Computed values

In$_{3}$GaAs$_{4}$ (Pm$\bar{3}$m)
functional: r2SCAN
ρ$_{calc}$: 6.718 g/cm³
mean NN distance: 2.804 Å
length of lattice vector a: 5.609 Å
average distance from In to its 6 nearest neighbors: 2.804 Å
average distance from Ga to its 6 nearest neighbors: 2.804 Å

Ru2ZnAl3 (P4/mmm)
functional: PBEsol
bulk modulus: 169 GPa

La$_{3}$NTeSe (P2$_{1}$/m), (010) surface plane, 8.4 Å thick layer
functional: optB88-vdW
remark: doubtful: it includes the strain energy of another functional's geometry
specific surface energy: 0.95 J m⁻²

FeRhPd (P4/nmm), (110) surface, 5.7 Å film
functional: HSE06
density of states within about 0.2 eV of the Fermi energy: 0.416 states/eV per atom
spin polarisation of the electronic states near the Fermi level: -51.66 %
largest local spin magnetic moment μ$_{spin}$: 3.659 μB

La$_{3}$InGe (Fmmm), (110) surface plane, 8.7 Å thick layer
functional: HISS
density of states within about 0.2 eV of the Fermi energy: 0.757 states/eV per atom

KCuTe (P6$_{3}$/mmc)
functional: DD-RSH-CAM
calculated largest E$_{g}$ near the Fermi energy: 2.155 eV
calculated energy gap between occupied and unoccupied states: 2.155 eV

SnTeS$_{4}$ (P2/m), free-standing 2D crystal, 2-layer
functional: r2SCAN+D3(BJ)
cleavage energy: 0.30 J m⁻²

CuSn$_{2}$GaO$_{4}$ (C2/m)
functional: HSE06
E$_{form}$: -1.24 eV atom⁻¹

NbRhNi$_{2}$ (P4/mmm)
functional: r2SCAN
mean atomic volume: 12.9 Å^3/atom

Ga$_{3}$AlN$_{3}$P (P3m1), neutral $\mathrm{Al_{Ga}}$ (site 2 of 6), 48-atom cell, μ$_{i}$ = μ$_{i}$(pure element)
functional: r2SCAN
defect formation energy: -0.87 eV

NbCl$_{3}$I (C2/m), $\mathrm{Te_{Cl}}$ (2-fold site), 1/18 substitution
functional: rVV10
total spin magnetic moment of the cell: 1 μB
largest local spin magnetic moment μ$_{spin}$: 0.355 μB

MgSc$_{2}$Pd$_{3}$ (P$\bar{3}$m1), (10$\bar{1}$0) surface plane, 4.0 Å thick layer
functional: WC
work function Φ: 3.15 eV

CaAg2C2O6 (R-3), Na substituting for Ag, 1 in 8
functional: PBEsol
calculated largest E$_{g}$ near the Fermi energy: 1.547 eV
calculated energy gap between occupied and unoccupied states: 1.547 eV

TiCo6Al5 (Cmmm), (010) surface, 18.1 Å film
functional: SOGGA
density of states within about 0.2 eV of the Fermi energy: 0.584 states/eV per atom

CsAlH2 (Cmcm), (100) surface, 14.8 Å film
functional: vdW-DF
electron affinity: 1.66 eV

MgYCu$_{2}$ (Fm$\bar{3}$m), $\mathrm{La_{Y}}$, 1/8 substitution
functional: PET-OMat-S (machine-learned potential)
energy of substitution: 0.20 eV

RuSn$_{4}$ (Ccce), (010) surface plane, 11.8 Å thick layer
functional: HSE06
remark: doubtful: it includes the strain energy of another functional's geometry
specific surface energy: 0.73 J m⁻²

Ag$_{2}$InSnTe$_{4}$ (I$\bar{4}$2m), $\mathrm{Na_{Ag}}$, 1/8 substitution
functional: r2SCAN
density of states within about 0.4 eV of the Fermi energy: 0.267 states/eV per atom

Ca$_{3}$MgPd$_{8}$ (Cm)
functional: r2SCAN
length of lattice vector a: 9.307 Å
cell parameter along the b axis: 5.374 Å
unit-cell edge length c: 9.323 Å

TaW4N5 (Cm)
functional: optB88-vdW
density of states within about 0.4 eV of the Fermi energy: 0.466 states/eV per atom

magnesium selenate (I$\bar{4}$), (100) surface plane, 13.5 Å thick layer
functional: r2SCAN
electron affinity: 4.64 eV

Pt$_{5}$Ge (C2/m), (110) surface plane, 8.9 Å thick layer
functional: r2SCAN
work function Φ: 5.41 eV

BeCdSe$_{2}$ (Pmc2$_{1}$), (010) surface plane, 13.9 Å thick layer
functional: PBEsol+D3(BJ)
ionization potential: 5.43 eV

In$_{4}$NPAs$_{2}$ (Pmm2)
functional: revTPSS
remark: doubtful: it includes the strain energy of another functional's geometry
E$_{form}$: 0.00 eV atom⁻¹

CsCuS (Cmcm), neutral $\mathrm{V_{Cs}}$, 36-atom cell, μ$_{i}$ = μ$_{i}$(pure element)
functional: MACE-MPA-0 (machine-learned potential)
defect formation energy: 1.86 eV

BaAu$_{2}$SnSb (I$\bar{4}$m2)
functional: PBEsol
mean atomic volume: 26.0 Å^3/atom

MgTiGa$_{2}$ (P4/mmm), neutral $\mathrm{Ti_{Ga}}$, cell size N$_{atoms}$ = 32
functional: r2SCAN+SOC
density of states within about 0.4 eV of the Fermi energy: 0.453 states/eV per atom

Cd$_{3}$Hg$_{4}$ZnTe$_{8}$ (Pm), neutral $\mathrm{Te_{Hg}}$ (site 2 of 4), cell size N$_{atoms}$ = 32
functional: r2SCAN
average outward displacement of the defect's nearest neighbors: 0.130 Å
maximum atomic displacement in the host lattice: 1.105 Å

CuCdHgAlS4 (#82)
functional: HSE06
elastic modulus C$_{44}$: 35.77 GPa
mixing energy relative to CuHg$_{2}$AlS$_{4}$ and CuCd$_{2}$AlS$_{4}$ in the I$\bar{4}$ structure: -0.395 meV atom⁻¹
Hill-averaged Poisson ratio: 0.300
polycrystalline longitudinal sound velocity: 4.133 km s⁻¹
transverse elastic wave velocity in the polycrystal: 2.208 km s⁻¹
elastic-constant Debye temperature T$_{D}$: 262.8 K

Pd$_{4}$Cd$_{4}$Bi (C2/m)
functional: r2SCAN
mean atomic volume: 18.4 Å^3/atom

Rb2TeO2F4 (I4/m), (101) surface, 5.1 Å film
functional: PBEsol
electron affinity: 2.85 eV

clausthalite (lead selenide), $\mathrm{Ca_{Pb}}$, 1/16 substitution
functional: r2SCAN+SOC
energy of substitution: -3.34 eV